Computed values

[DFT (r2SCAN)] Sr3Al3Ge2SbO14 [P321], at 600 K: lattice thermal conductivity = 1.5 W/(m K), isotopically pure lattice thermal conductivity = 1.5 W/(m K), lattice thermal conductivity in 100 nm grains = 1.5 W/(m K), lattice thermal diffusivity = 0.54 mm²/s, isochoric heat capacity = 2.86 MJ/(m³ K), heat capacity weighted anharmonic linewidth percent of frequency = 4.9
[DFT (r2SCAN)] Ca2O4Si [P21/c, No. 14], T = 300 K: lattice thermal conductivity (a) = 4.3 W/(m K), lattice thermal conductivity (b) = 3.7 W/(m K), lattice thermal conductivity (c) = 4.1 W/(m K)